Simulation summary

At the LDA level, ordered SiS0.5Te1.5 [Cm] (remark: doubtful: the gap is so narrow that the bands may be inverted) shows a conduction-band effective mass of 0.39 m_0.

According to GLLB-SC, HgZn3Se2Te2 [Cm] has a conduction-band effective mass of 0.06 m_0.

According to GGA-PBEsol, BaSr5SSe3Te2 [Cm] (remark: doubtful) has a conduction-band effective mass of 0.38 m_0.

According to optB88-vdW, Al3BInN5 [R3m] has a conduction-band effective mass of 0.36 m_0.

At the HSE level, Pb2SnSSe2 [I4mm] shows a conduction-band effective mass of 0.31 m_0.

At the vdW-DF3-opt1 level, AuBa2O6Sc [Fm-3m] (remark: doubtful) shows a conduction-band effective mass of 0.52 m_0.

At the r²SCAN level, IrSiTe [P21/c] shows a conduction-band effective mass of 1.21 m_0.

According to HSE12, KNa2P [Fm-3m] has a conduction-band effective mass of 0.16 m_0.

At the mTASK level, BFTe [R3m] shows a conduction-band effective mass of 0.31 m_0.

At the mBJ level, O8Sb2ScY [I-4m2] shows a conduction-band effective mass of 0.58 m_0.

At the r²SCAN level, ordered Mg0.5Hg0.5SiAs1.5P0.5 [P1] shows a conduction-band effective mass of 0.14 m_0.

At the N12 level, CsKLi2Sn2S4 [Cm] shows a conduction-band effective mass of 0.38 m_0.